First-principles data

According to PBEsol, Sn3Ge (Cc) has a net spin moment of 0.00 μ_B/atom.

According to r2SCAN, Ga4SbSi3P3N12 (P-43n) has a net spin moment of 0.00 μ_B/atom.

At the r2SCAN level, RbGe3As3 (Pnma) shows a net spin moment of 0.00 μ_B/atom.

At the r2SCAN level, NaRuO2 (C2/m) (remark: the magnetic order is undecided) shows a net spin moment of 0.25 μ_B/atom.